{"formula": "In-doped wurtzite Al0.75Sc0.25N with In on 16.7% of cation sites", "case": "stress-free, Al28Sc12In8N48 SQS supercell, one configuration", "xc": "r2SCAN", "remark": "not checked against measurements", "lattice constant a [Å]": 3.286, "lattice constant c [Å]": 5.165}
{"formula": "the reaction BHF* → BF* + H* on Ir(211)", "xc": "rev-vdW-DF2", "remark": "not checked against measurements", "reaction energy (each species adsorbed separately) [eV]": -1.58}
{"formula": "SiO2(101) (α-cristobalite, single SiOH: 4.9 nm⁻²)", "case": "C atom (in C8H21HfN2O2; bonded to 3 H and C; one of 2 alike) of the adsorbed product of the step O-Hf(NEtMe)3* + glycol → O-Hf(NEtMe)2(OCH2CH2OH)* + HNEtMe (earlier: Hf(NEtMe)4 binds at O-H and loses NEtMe as HNEtMe), θ = 0.61 nm⁻²", "xc": "r²SCAN+rVV10", "remark": "the product may have lower forms", "bond length C-H [Å]": 1.09, "bond length C-C [Å]": 1.52, "height above the adsorbate-free surface's top heavy atom [Å]": 1.7}
{"formula": "borosilicate glass with four B to 15 Si (modelled as Si30B8O72)", "case": "reaction B-O + H2O → B-OH + H-O of one molecule with one B-O bond, at one 1.36 Å bond picked for a low transition state, with the attacked B bonded to 3 O, and the leaving O to 1 B and 1 Si at an angle of 141° to the bond", "xc": "r²SCAN+rVV10", "remark": "this method missed its lab check on reaction energies; the glass is a bond-switching model", "reaction energy (from the free gas and the empty glass, negative if favourable) [eV]": -0.61}
{"formula": "Ruddlesden-Popper Sr3Ti2O7 with 1 Zr for Ti in 2 formula units", "case": "stress-free, space group C2, the ideal Ruddlesden-Popper cell's axes a ≤ b, single domain at 0 K and fixed strain", "xc": "r²SCAN+rVV10 with PBEsol's Born charges and ε∞", "remark": "this method missed its lab check; the cell is polar, so this may be a frozen ferroelectric's response", "permittivity between fields of ±1 MV/cm (along b)": 106, "polarization induced by 1 MV/cm (along b) [μC/cm²]": 9.31, "energy density stored at 1 MV/cm (along b) [J/cm³]": 3.73}
{"formula": "atomic F adsorbed on bare Ni(100)", "case": "coverage 1.04 per nm²", "xc": "r²SCAN+rVV10", "shortest bond from adsorbate F to surface Ni [Å]": 2.14}
{"formula": "MgO", "sg": "Fm-3m", "case": "interstitial B, charge +3", "xc": "PBEsol", "on-site force constant of B (in any direction) [eV/Å²]": 30.6}
{"formula": "H-terminated Ge(110) (apart from the reaction site)", "case": "cell's unreacted Ge-H bonds (9, held in place) around the step SiH2Cl2(g) → SiHCl2* + H* (at two bonded surface atoms (bare Ge and bare Ge)), slab model with a cell area of 1.4 nm²", "xc": "PBEsol Born charges", "remark": "not checked against measurements; rough, from few k-points", "summed infrared intensity of their stretches (before the step, field normal to the surface) [km/mol]": 135}
{"formula": "gadolinium-doped tetragonal Hf0.5Zr0.5O2 (space group P42/nmc) with Gd on 6.25% of its cation sites and compensating vacancies on 1.56% of its O sites", "case": "in-plane cell vectors of the polar phase's (001) plane scaled by -3% biaxial strain, own orientation of lowest energy, one special quasi-random Hf15Zr15Gd2O63 cell", "xc": "PBEsol", "remark": "the same calculation in r2SCAN+rVV10 missed its lab check", "mean static permittivity (at fixed strain)": 42.5, "static permittivity normal to the film (at fixed strain, with its fourfold axis along the film's normal)": 22.0, "lowest principal static permittivity (at fixed strain)": 22.0, "middle principal static permittivity (at fixed strain)": 49.6, "highest principal static permittivity (at fixed strain)": 55.9}
{"formula": "nickel monosilicide (NiSi)", "sg": "Pnma, No. 62", "case": "sulfur at an interstitial site (S_i)", "xc": "r2SCAN", "remark": "a host atom left its site as it relaxed", "relaxation volume (192-site supercell) [Å³]": 20.1, "distance from the defect atom to the nearest Ni atom [Å]": 2.21, "Bader charge of the S defect atom [e]": -1.38}
{"formula": "polar orthorhombic (Pca21) Hf0.5Zr0.5O2 with Sc on 6.25% of the cation sites and compensating vacancies on 1.56% of the O sites", "case": "(111) film, +1% biaxial strain, one Hf15Zr15Sc2O63 SQS", "xc": "r²SCAN+rVV10", "mean Born effective charge of Sc [e]": 3.92, "mean Born effective charge of Hf [e]": 5.21, "mean Born effective charge of Zr [e]": 5.30, "mean Born effective charge of O [e]": -2.63}
{"formula": "D022 Ga3Hf", "case": "geometry optimized at the r²SCAN level", "xc": "HSE06", "product ρλ of resistivity and mean free path (constant mean free path, along a) [×10⁻¹⁶ Ω m²]": 14.6, "product ρλ of resistivity and mean free path (constant mean free path, along c) [×10⁻¹⁶ Ω m²]": 16.6, "product ρλ of resistivity and mean free path (constant mean free path, from the conductivity's mean over directions) [×10⁻¹⁶ Ω m²]": 15.2}
{"formula": "bare W(110)", "case": "ordered monolayer of the amine C12H27N (R-NH2 → RNH2*, R = dodecyl)", "xc": "optB88-vdW on rev-vdW-DF2 geometries", "remark": "this kind of calculation missed its lab check", "packing density with the lowest energy per molecule (out of 3.54, 4.04 and 4.72) [molecules/nm²]": 3.54}
{"formula": "α-diarsenic tritelluride", "case": "fluorine at an interstitial site (F_i)", "xc": "DD-RSH-CAM", "remark": "this charge state isn't settled", "distance from the F atom to its nearest neighbour, As (charge +1) [Å]": 1.79, "distance from the F atom to its nearest neighbour, Te (charge -1) [Å]": 2.54}
{"formula": "IGZO (ZnInGaO4)", "sg": "R3m, No. 160", "case": "antimony on the gallium site (Sb_Ga), ordered structure, neutral charge state", "xc": "r2SCAN", "distance from Sb to O (the nearest O) [Å]": 2.07, "distance from Sb to O (the 2nd to 3rd nearest O) [Å]": 2.13, "distance from Sb to O (the 4th nearest O) [Å]": 2.13, "distance from Sb to O (the 5th nearest O) [Å]": 2.14}
{"formula": "Ru(CH3C(CH)CHC(CH2)CH3)(EtCp) adsorbed on Ru(0001)", "xc": "rev-vdW-DF2", "remark": "this method missed its lab check; some starts fell apart, so it may be short-lived", "formation energy (against Ru(s), CH4(g) and H2(g)) [eV]": 10.31}
{"formula": "diamond cubic elemental silicon", "case": "thallium on a lattice site (Tl_Si), [defect] = 1×10²⁰ cm⁻³, q = -1, ignoring scattering from mobile carriers", "xc": "HSE06 (partly with r²SCAN force constants) + T-matrix and Boltzmann transport", "remark": "the same calculation in r2SCAN missed its lab check on dopants that give free carriers", "lattice thermal conductivity at 200 K [W/(m K)]": 78.1, "lattice thermal conductivity at 400 K [W/(m K)]": 50.5, "lattice thermal conductivity at 600 K [W/(m K)]": 37.8}
{"formula": "amorphous Ga-Zn oxide (Ga:Zn = 1:1)", "case": "Ga atom (bonded to 4 O; 3.72 Å from the defect) at an O vacancy (charge +2; the missing O was bonded to 2 Ga and 2 Zn; nearest metals Ga at 1.8 Å, Ga at 2.4 Å, Zn at 2.5 Å, Zn at 2.8 Å and Zn at 2.8 Å)", "xc": "r2SCAN", "remark": "such values missed their lab check; a learned potential made the glass; includes a lasting rearrangement of the glass", "quadrupole coupling C_Q of ⁷¹Ga [MHz]": -17.5, "field-gradient asymmetry η": 0.48}
{"formula": "amorphous In-Ga-Zn oxide (In:Ga:Zn = 1:4:1)", "case": "Zn atom (neighbours O at 1.88, 1.99, 2.10, 2.12 and 2.39 Å; H at 1.77 Å; nearest metal Ga at 2.70 Å; 1.77 Å from the defect) at an O vacancy holding two H (charge +1; as two H on metals; the missing O was bonded to 3 Ga and 1 Zn; nearest metals Ga at 1.8 Å, Ga at 2.0 Å, Ga at 2.4 Å, Zn at 2.5 Å and Ga at 3.5 Å)", "xc": "LAK on r²SCAN geometries", "remark": "a learned potential made the glass; the structure isn't a minimum in HSE06; this form is never the stable one in HSE06", "net s spin on the atom (in its PAW sphere) [electrons]": -0.008, "net p spin on the atom (in its PAW sphere) [electrons]": 0.018, "net d spin on the atom (in its PAW sphere) [electrons]": 0.087}
{"formula": "Langmuir–Hinshelwood reaction Ir(CH2CHCH2)2* + H* → Ir(CH2CHCH2)* + CH3CHCH2* on the Si termination of IrSi(011) (axis convention b < a < c)", "xc": "RPBE//rev-vdW-DF2", "remark": "the saddle is only one stage's, and another may be higher; DFT didn't follow the whole path", "activation barrier from the separately adsorbed reactants [eV]": 0.89}
{"formula": "extra K atom in amorphous hydrogenated SiC (SiC:H) containing 42% H", "case": "charge: +1, configurational average over supercells", "xc": "r²SCAN+rVV10 on r²SCAN geometries", "remark": "not checked against measurements; the glass is a bond-switching model", "barrier to migrate 10 Å from its lowest site [eV]": 1.72}
{"formula": "α-PbO2-type (TiO2)_8 cell with Ga occupying 1 and Sb occupying 1 of the Ti positions", "case": "most stable of the configurations tested, unstressed", "xc": "LDA", "remark": "the same calculation in r2SCAN+rVV10 missed its lab check; these methods wrongly put other TiO2 phases below rutile; the α-PbO2-type cell's phonons weren't tested", "energy relative to the rutile phase [meV per formula unit]": -22.1}
{"formula": "the gas-phase reaction AlMe3(SMe2) → AlMe3 + Me2S", "xc": "r²SCAN-D4//PBE0-D3(BJ)", "remark": "this method missed its lab check", "bond dissociation enthalpy at 298 K [kJ/mol]": 75.5}
{"formula": "tellurantimony (diantimony tritelluride)", "case": "magnesium on the antimony site (Mg_Sb)", "xc": "HSE06", "remark": "this method missed its lab check", "highest stable charge [e]": 0.00, "lowest stable charge [e]": -1}